Computed values

carbon at a Σ7 (321)[-111] symmetrical tilt grain boundary in body-centered cubic tungsten (interstitially segregated, 5.32 solute atoms per square nanometre) was studied in DFT (r2SCAN) (remark: the solute changed the boundary's structure), where its shortest C-W distance equals 2.17 Å, its Bader charge of the C solute equals -1.49 e and its expansion normal to the boundary, relative to the clean one equals 0.08 Å.